At the r2SCAN+rVV10 level, wurtzite-type Al0.67Sc0.33N with lanthanum substituted on 8.33% of the cation sites ((0001) film, +3% biaxial strain, one Al28Sc16La4N48 SQS) shows a mean basal-plane Born effective charge of N (⊥ c) of -2.89 e and a mean BEC of N along c of -3.10 e.
According to r2SCAN+rVV10, zinc- and zirconium-codoped wurtzite GaN, with 16.7% and 16.7% of cation sites occupied, respectively ((0001) film, +2% biaxial strain, one Ga32Zn8Zr8N48 SQS) has a mean basal-plane Born effective charge of N (⊥ c) of -2.81 e and a mean BEC of N along c of -3.00 e.
According to r2SCAN+rVV10, beryllium- and hafnium-codoped wurtzite AlN, with 25% and 25% of cation sites occupied, respectively (no applied stress, one SQS realization with cell contents Al24Be12Hf12N48) has a mean basal-plane Born effective charge of N (⊥ c) of -2.71 e and a mean BEC of N along c of -3.00 e.
At the r2SCAN+rVV10 level, wurtzite-type Al0.67Sc0.33N with gallium substituted on 16.7% of the cation sites ((0001) film, -3% biaxial strain, one Al24Sc16Ga8N48 SQS) shows a mean basal-plane Born effective charge of N (⊥ c) of -2.77 e and a mean BEC of N along c of -2.88 e.
According to r2SCAN+rVV10, magnesium- and silicon-codoped wurtzite AlN, with 8.33% and 8.33% of cation sites occupied, respectively ((0001) film, +3% biaxial strain, one Al40Mg4Si4N48 SQS) has a mean basal-plane Born effective charge of N (⊥ c) of -2.54 e and a mean BEC of N along c of -2.72 e.
According to r2SCAN+rVV10, beryllium- and silicon-codoped wurtzite AlN, with 25% and 25% of cation sites occupied, respectively (no applied stress, one SQS realization with cell contents Al24Be12Si12N48) has a mean basal-plane Born effective charge of N (⊥ c) of -2.51 e and a mean BEC of N along c of -2.64 e.
At the r2SCAN+rVV10 level, wurtzite Al0.67Sc0.33N with Be on 6.25% of the cation sites and compensating vacancies on 2.08% of the N sites (no applied stress, one SQS realization with cell contents Al29Sc16Be3N47) shows a mean basal-plane Born effective charge of N (⊥ c) of -2.75 e and a mean BEC of N along c of -2.92 e.
According to r2SCAN+rVV10, w-AlN with 12.5% of the cation sites occupied by Mg and 12.5% by Zr (dopants filling adjacent c-planes in sequence) (σ = 0, Al36Mg6Zr6N48 supercell) has a mean basal-plane Born effective charge of N (⊥ c) of -2.65 e and a mean BEC of N along c of -2.75 e.
According to r2SCAN+rVV10, zinc- and titanium-codoped wurtzite AlN, with 4.17% and 4.17% of cation sites occupied, respectively (no applied stress, one SQS realization with cell contents Al44Zn2Ti2N48) has a mean basal-plane Born effective charge of N (⊥ c) of -2.56 e and a mean BEC of N along c of -2.73 e.
At the r2SCAN+rVV10 level, wurtzite AlN with Mg on 25% of the cation sites and Hf on 25% of the cation sites, with the dopants confined to every second basal plane (stress-free, Al24Mg12Hf12N48 cell) shows a mean basal-plane Born effective charge of N (⊥ c) of -2.68 e and a mean BEC of N along c of -2.85 e.
According to r2SCAN+rVV10, wurtzite-type Al0.67Sc0.33N with boron substituted on 8.33% of the cation sites (no applied stress, one SQS realization with cell contents Al28Sc16B4N48) has a mean basal-plane Born effective charge of N (⊥ c) of -2.78 e and a mean BEC of N along c of -2.94 e.
At the r2SCAN+rVV10 level, calcium- and tin-codoped wurtzite AlN, with 16.7% and 16.7% of cation sites occupied, respectively (no applied stress, one SQS realization with cell contents Al32Ca8Sn8N48) shows a mean basal-plane Born effective charge of N (⊥ c) of -2.62 e and a mean BEC of N along c of -2.72 e.
At the r2SCAN+rVV10 level, wurtzite Al0.75Sc0.25N with Si on 8.33% of the cation sites and C on 8.33% of the anion sites (stress-free, one quasi-random Al32Sc12Si4C4N44 cell) shows a mean basal-plane Born effective charge of N (⊥ c) of -2.76 e, a mean BEC of N along c of -2.92 e, a mean basal-plane Born effective charge of C (⊥ c) of -2.61 e and a mean BEC of C along c of -2.95 e.
According to r2SCAN+rVV10, wurtzite Al0.75Sc0.25N with Ga on 8.33% of the cation sites ((0001) film at +3% biaxial strain, one quasi-random Al32Sc12Ga4N48 cell) has a mean basal-plane Born effective charge of N (⊥ c) of -2.71 e and a mean BEC of N along c of -2.95 e.
At the r2SCAN+rVV10 level, Si-substituted wurtzite Al0.75Sc0.25N (cation-site fraction 18.8%) with compensating cation vacancies (cation-site fraction 6.25%) (no applied stress, one SQS realization with cell contents Al24Sc12Si9N48) shows a mean basal-plane Born effective charge of N (⊥ c) of -2.70 e and a mean BEC of N along c of -2.87 e.
At the r2SCAN+rVV10 level, wurtzite AlN with Ca on 16.7% of the cation sites and Ti on 16.7% of the cation sites ((0001) film at -3% biaxial strain, one quasi-random Al32Ca8Ti8N48 cell) shows a mean basal-plane Born effective charge of N (⊥ c) of -2.71 e and a mean BEC of N along c of -2.81 e.